Simulation summary

crystal  symmetry  case  method  remark  result
regular Si atom (as a self-trapping site) near the interface of HfO2/SiO2 on Si(110)  -  defect 2.4 Å deep in amorphous SiO2 from its interface (no. 1) with the top surface of (110)-oriented Si, at a site bound to 4 O  TASK  one site in one model; shallow levels aren't counted  q for all E_F within the Si band gap 0.00 e
Pt2Al3  P-3m1, No. 164  -  PBEsol + non-self-consistent spin-orbit coupling on rescaled r2SCAN geometries  not checked against measurements  area-normalised bulk conductance in the ballistic limit ([01-1-1] direction, 300 K) 0.427 ×10¹⁵ S/m²
SiO2 (amorphous, free surface OH: 1.4 nm⁻²)  -  etch step (*O)2Si(OH)2 + H2O(g) + H2O(g) → (*O)Si(OH)3 + *OH + H2O(g) (H2O breaking the Si-O back bond, with a second H2O as the proton's relay; once the site has reacted with 1 H2O), Si center with Si-O distances of 1.61, 1.63, 1.63 and 1.64 Å before reaction, 1.61 Å bond cleaved, 1.45 nm² simulation cell  HSE06-D3(BJ)//r2SCAN+rVV10  not checked against measurements; one patch of a glass that a learned potential made; one site of one small amorphous model; the surface is metastable, as it has a lower form  combined adsorption energy E_ads of both molecules in the pre-reaction complex (negative if favourable) -2.16 eV; reaction energy ΔE_r (free reactants → free products) -0.40 eV; reaction energy ΔE at the most favourable site found (isolated reactants to isolated products) -0.67 eV; reaction energy before product desorption (relative to isolated reactants) -0.81 eV
amorphous form of Ga2O3  -  O vacancy (charge +1; the missing O was bonded to 3 Ga; nearest metals Ga at 1.9 Å, Ga at 2.2 Å, Ga at 3.1 Å, Ga at 3.1 Å and Ga at 3.2 Å)  LAK on r2SCAN geometries  not checked against measurements; a learned potential made the glass; this form is never the stable one in HSE06  rms EPR linewidth ΔB_rms (whole pattern, In, Ga and H hyperfine structure) 49.2 mT; root-mean-square width of the entire electron spin resonance spectrum arising from indium, gallium and hydrogen hyperfine interactions (neglecting the nucleus that broadens it most) 31.3 mT; spin delocalization (participation ratio, fraction of the ~180-atom cell) 0.052
sapphire (Al2O3)  -  defect pair of a chlorine substitutional on oxygen and a zirconium substitutional on aluminum, charge +1, spin 1/2, about C1 symmetry, nucleus: Al with 6 O at 1.80 to 1.99 Å, 3.18 Å from the atom with the most spin  DD-PBE0 on HSE06 geometries  -  ²⁷Al quadrupolar coupling constant -4.28 MHz; N↑ − N↓ in the atom's Voronoi cell 0.005 electrons
Rh(CH3C(O)CHC(CH2)O)(acac)2 adsorbed on Rh(100)  -  acac: acetylacetonate  RPBE//rev-vdW-DF2  the same calculation in rev-vdW-DF2 missed its lab check  E_f (vs. Rh(s), CH4(g), H2O(g), H2(g)) 20.29 eV
reaction Ir(acac)(CO)2* → Ir(acac)(CO)* + CO* on Ir(111) precovered with 5.6 CO per nm²  -  1.61 nm² cell, acac: acetylacetonate  rev-vdW-DF2  -  Ir-C separation at the saddle point for the dissociating bond 3.09 Å; ν‡ (magnitude of the imaginary frequency, fixed slab) 50 cm-1; net Bader charge of the adsorbate at the transition state 0.03 e; ΔZPE‡ (forward) -0.03 eV
BN  F-43m  C on B's site next to a vacancy of B, charge -1, spin 1/2, about Cs symmetry, nucleus: N with 4 B at 1.56 to 1.59 Å, 2.43 Å from the atom with the most spin  DD-PBE0 on HSE06 geometries  -  ¹⁴N Fermi contact hyperfine constant 7.59 MHz; ¹⁴N anisotropic hyperfine constant b (A∥ = a + 2b) 2.43 MHz; ¹⁴N NQCC 0.08 MHz; N↑ − N↓ in the atom's Voronoi cell 0.038 electrons
4H-SiC  -  defect pair of a beryllium substitutional on silicon and a scandium substitutional on silicon, 4H polytype, charge -2, spin 1/2, on the hexagonal site of Si and the quasi-cubic site of Si, about Cs symmetry, nucleus: Sc with 5 C at 2.10 to 2.79 Å, part of the defect, 2.11 Å from the atom with the most spin  HSE06  not checked against measurements  nuclear quadrupole coupling constant of ⁴⁵Sc 11.7 MHz; quadrupolar asymmetry parameter η_Q 0.40
V2N  P-31m  interstitial B, most stable site, B next to 6 V and 1 N, host N displaced off the lattice sites  r2SCAN  rough, from a coarse k-mesh  trace of the relaxation volume tensor 6.5 Å^3
wurtzite GaN  P63mc, No. 186  defect pair of a magnesium substitutional on gallium and a manganese substitutional on gallium, charge -1, Cs symmetry, local vibrational mode: the highest of 4, mainly a stretch of N-Mg, in a phonon gap  r2SCAN  -  normalised kinetic energy distribution (KED) weight of the N atom contributing more to the mode out of 2 nearby 0.35; normalized kinetic energy distribution (KED) weight in the mode for a neighboring N atom 2.08 Å away from the defect's Mg 0.25; mode kinetic energy fraction on the defect Mg 0.11; squared amplitude of the normalized mass-weighted eigenvector on a nearby N atom (smaller value of 2 such atoms) 0.07
bare TiN(100)  -  Al atom (in CH3AlCl; bonded to C and Cl, and to N and Ti of the surface) of the adsorbed product of the step AlMe2Cl → AlMeCl* + Me*, coverage 0.86 per nm²  RPBE ΔSCF on r2SCAN+rVV10 geometries  not checked against measurements; the program warned about the relaxation's electronic state; the product may have lower forms  vacuum-referenced Al 2p3/2 BE shift (adsorbate-free substrate's work function added) from the vapor-phase Me2AlCl value for Al with bonds to 2 C and Cl -4.76 eV
hydroxylated monoclinic ZrO2(-111), with 4.5 bridging OH per nm²  -  N atom (in C6H16HfN2; bonded to 2 C and Hf; accepting an H bond from O) of the adsorbed product of the step O-H* + O-Hf(NEtMe)3* → (O)2Hf(NEtMe)2* + HNEtMe (earlier: Hf(NEtMe)4 binds at O-H and loses NEtMe as HNEtMe), coverage 0.75 per nm²  r2SCAN on r2SCAN+rVV10 geometries  the product may have lower forms  N Bader charge (ground state) -1.30 e; Bader charge on N in the core-hole state, including the charge of the hole -1.20 e; core-hole-induced increase in the adsorbate's Bader electron count (overestimates CT) 0.23
In3AlAs4  P-43m, No. 215  interstitial iron, ordered phase of the alloy  r2SCAN+rVV10  -  Q_Bader(Fe), q = +2 0.71 e; Q_Bader(Fe), q = +1 0.41 e
an As vacancy with added H near the interface of pseudomorphic In0.5Ga0.5As on InP(001)  -  0.8 Å into the In0.5Ga0.5As from interface 1  HSE06  one site in one model; not checked against measurements  E_b(H) at constant q = +1 (vs. free H atom, E_b > 0 means bound) 1.96 eV; E_b(H) at constant q = 0 (vs. free H atom, E_b > 0 means bound) 2.80 eV; E_b(H) at constant q = -1 (vs. free H atom, E_b > 0 means bound) 2.52 eV; E_b(H) at constant q = -2 (vs. free H atom, E_b > 0 means bound) 2.59 eV; H binding energy E_b (free-atom reference, positive if bound, E_F at In0.5Ga0.5As midgap) 2.37 eV; binding energy relative to an isolated H atom with the Fermi level at the conduction band minimum of In0.5Ga0.5As (positive = bound) 2.63 eV
zinc-blende ZnSe  F-43m  vacancy of Se next to interstitial H, charge -1, C2v symmetry, local vibrational mode: the 3rd highest of 3, a bend or wag of H across its bonds to Zn and Zn  r2SCAN  the cell may be too small  mode kinetic energy fraction on the defect H 0.99; tilt of the defect H atom's oscillation direction away from ⟨110⟩ 0 degrees
Si(110), with one H on each top Si atom  -  ordered monolayer of the alkene C14H28 (Si-H* + R-CH=CH2 → Si-CH2CH2R*, R = dodecyl), 3.19 molecules per nm², 2 per cell  r2SCAN+rVV10 on rev-vdW-DF2 geometries  not checked against measurements  reaction energy per molecule relative to the uncoated surface and gas-phase molecules (negative = favorable) -2.32 eV
a-GaZnO (Ga:Zn = 5:1)  -  O atom (bonded to 3 Ga and 1 Zn; 2.90 Å from the defect) at an O vacancy holding two H (charge +2; as one H on metal and a hydroxyl; the missing O was bonded to 3 Ga; nearest metals Ga at 1.9 Å, Ga at 2.0 Å, Ga at 2.1 Å, Zn at 3.0 Å and Ga at 3.1 Å)  HSE06 on r2SCAN geometries  such values missed their lab check; a learned potential made the glass  ¹⁷O quadrupole coupling C_Q (eQV_zz/h) 4.94 MHz
otherwise uncovered (10-10) surface of AlN  -  reaction GeH4(g) + NH2* → NH(GeH3)* + H2(g) (exchange with a surface group; the molecule's Ge atom gives one of its own H atoms to the leaving group, and takes the surface's) at a surface Al atom, H adsorbed on a neighbouring N atom, 1.23 nm² slab cell  HSE06-D3(BJ)//r2SCAN+rVV10  not checked against measurements; a lower path may exist; the reference surface relaxed to a lower form; the surface rearranged as it relaxed  activation energy referenced to an intermediate 3.58 eV; apparent activation energy (TS relative to the separated reactants) 2.27 eV; activation energy of the reverse reaction starting from the adsorbed products 2.40 eV
Si2Cl6* → 2SiCl3* step on Si-terminated NbSi2(10-12) + 5.2 Br/nm²  -  slab cell with a surface area of 1.53 nm²  r2SCAN+rVV10//rev-vdW-DF2  the same calculation in rev-vdW-DF2 missed its lab check on clean surfaces' barriers; the surface itself rearranges; the barrier may be too low, as DFT didn't follow the whole path  activation barrier relative to the adsorbed reactant 1.60 eV
gaseous BMe3(NHMe2)  -  name: (dimethylamine)trimethylboron  G0W0@ωB97X-D3(BJ)//ωB97X-D3(BJ)  -  ionisation energy of occupied level 7, counted from the highest, degenerate levels grouped 14.4 eV; ionisation energy of occupied level 8, counted from the highest, degenerate levels grouped 14.7 eV; ionisation energy of occupied level 9, counted from the highest, degenerate levels grouped 15.0 eV; ionisation energy of occupied level 10, counted from the highest, degenerate levels grouped 16.2 eV; ionisation energy of occupied level 11, counted from the highest, degenerate levels grouped 17.2 eV; ionisation energy of occupied level 12, counted from the highest, degenerate levels grouped 18.1 eV
*MoCl4 + *SiI3 → *MoCl3 + *SiClI3 on Si-terminated Mo5Si3(110)  -  -  optB88-vdW//rev-vdW-DF2  the same calculation in rev-vdW-DF2 missed its lab check; a bond is so stretched that an adsorbate may be little more than its pieces; close to its periodic image, so may depend on the cell's size; the barrier may be far too high, as the path may not begin at the reactant's lowest pose; the path may not begin at the reactant's pose; only an estimate, as no saddle converged; further bonds break past the saddle  activation barrier from reactants adsorbed at infinite separation 2.10 eV
a-InGaZnO (In:Ga:Zn = 3:2:1)  -  O atom (bonded to 1 Ga and 2 Zn; 3.32 Å from the defect) at an O vacancy (charge 0; the missing O was bonded to 2 In, 1 Ga and 1 Zn; nearest metals Ga at 1.5 Å, In at 2.1 Å, In at 2.6 Å, Zn at 2.9 Å and Zn at 3.0 Å)  LAK on r2SCAN geometries  such values missed their lab check; a learned potential made the glass  ¹⁷O quadrupole coupling C_Q (eQV_zz/h) 4.60 MHz
aqueous reaction of H2O2 with Ge(GeH3)2(OH)-GeH3 (a model cluster for germanium) that oxidizes the Ge–Ge bond  -  one-step oxidation, [etchant] = 1 M, 3 extra explicit H2O  ωB97M-V/SMD//B3LYP-D4  this method missed its lab check; ωB97M-V's barriers for Ge and SiGe are far above those from measured etch rates  gas-phase electronic component of the free-energy barrier at 25 °C 62.6 kJ mol⁻¹; continuum solvation contribution to the Gibbs energy of activation at 25 °C 33.4 kJ mol⁻¹; ZPE contribution to ΔG‡ at 25 °C 0.7 kJ mol⁻¹; thermal enthalpy term in the activation free energy at 25 °C 0.3 kJ mol⁻¹
Pt  Fm-3m, No. 225  [010] step on the (100) surface, vicinal model: unreconstructed (301), single-height steps, terrace width = 5.9 Å  RPBE on rescaled PBEsol geometries  the same calculation in r2SCAN+rVV10 missed its lab check  formation energy per step-edge period 168 meV; formation energy per unit length of step edge 42.1 meV/Å
F interstitial in a TaN(001)/amorphous SiO2/TaN(001) stack containing 4.0 additional O per nm²  -  1.7 Å from the outermost electrode layer at interface 1, areal density 8.0×10¹³ cm⁻²  PBEsol  one site in one model  Bader electron transfer from the defect to the electrode -0.49; Bader charge of the F atom -0.68 e
bilayer of GaSe-type Ga2SSe (Se-Ga-Ga-S from the bottom) on GaSe-type Ga2SSe (S-Ga-Ga-Se from the bottom) in AbbA AbbA stacking  -  stacking written from the bottom layer up, anion sites capitalized  LDA  not checked against measurements  E − E(AbbA BccB) 51.81 meV per unit cell; spacing of the atomic planes bounding the van der Waals gap 3.821 Å
Cl/diamond(100), coverage 4.0 Cl nm⁻², adsorbed on the clean 2×1 reconstruction with symmetric dimers  -  removal of one surface atom as CCl2(g), 1.01 nm² slab cell  rev-vdW-DF2//r2SCAN+rVV10  not checked against measurements; an upper bound; r2SCAN+rVV10's magnetism here may be an artefact  energy of removal at the most favourable site found, using surface ligands where any are needed 9.05 eV
zincite (ZnO)  -  defect pair of a copper substitutional on zinc and a silicon substitutional on zinc, charge +2, spin 1/2, about C1 symmetry, nucleus: O with 1 Cu at 1.89 Å and 3 Zn at 1.95 to 2.03 Å, 1.89 Å from the atom with the most spin  PBEsol on HSE06 geometries  -  a_iso(¹⁷O) -8.94 MHz; anisotropic part b of the ¹⁷O hyperfine interaction (A∥ = a_iso + 2b) -14.7 MHz; electric quadrupole interaction constant eQV_zz/h of O-17 -1.40 MHz; N↑ − N↓ in the atom's Voronoi cell 0.089 electrons
Al8SbAs7  F-43m, No. 216  interstitial phosphorus, ordered phase of the alloy  r2SCAN  the guest may have taken a host atom's site  Q_Bader(P), q = +3 -2.01 e
MgZnSe2  P-4m2, No. 115  interstitial boron, ordered phase of the alloy  HSE06  a lower state may be missing; the host's gap may be too narrow; this method missed its lab check  (+3/+1) transition level above the valence band 1.13 eV; (+3/+1) transition level below the conduction band 1.81 eV
Mo(C6H6) on Mo(321) with 16.2 preadsorbed O atoms per nm²  -  slab cell with a surface area of 1.11 nm²  optB88-vdW//rev-vdW-DF2  the same calculation in rev-vdW-DF2 missed its lab check on clean surfaces; an adsorbed state may be short-lived; an adsorbate's ring lies on the surface, and has nearly left its metal; it binds differently on the clean surface  change in E_ads with respect to the pristine surface (positive = less strongly bound) 0.32 eV